DFT results

Crystal; Symmetry; Case; expt.; Functional; Remark; Electron affinity χ [eV]
Ge5Si2C3; R3m; (11-20) surface plane, film 6.9 angstroms in thickness; -; DFT (LDA); -; 4.54
SnSi4C3Ge2; R3m; (11-20) surface plane, film 3.5 angstroms in thickness; -; DFT-PBE; -; 4.04
matlockite PbFCl; P4/nmm; (100) surface, 10.0 Å film; -; DFT-PBEsol; -; 2.86
GaIn3As4; R3m; (11-20) surface, 6.5 Å film; -; DFT-PBE; -; 4.43
LaOBiS2; P4/nmm; sheet, 1 layer; -; PBE+D3(BJ); -; 4.26
yttrium orthoaluminate (YAlO3); -; (11-20) thin film, thickness of about 11 Å, with substitution of the outermost O by Se; -; DFT-PBE; -; 4.21
B2NP; R3m; (11-20) surface plane, film 7.2 angstroms in thickness; -; DFT-PBEsol; -; 4.92
TlInI2; -; 2D form; -; DFT-PBEsol; doubtful; 2.81
lautite (CuAsS); Pnma; (010) surface, 5.6 Å film; -; DFT-PBEsol; -; 4.09
Pb5Se4Te; C2/m; (100) surface, 18.9 Å film; -; DFT-PBE; -; 3.85
zinc-blende GaP; F-43m; (110) surface, 7.8 Å film; electron affinity = 3.45 eV (single crystal, (110) face, cleaved surface, approximate preliminary value, photoemission); HSE06@PBE; -; 3.86
SnGe; F-43m; (110) surface, 8.8 Å film, hydrogen-capped; -; DFT-PBE; -; 3.97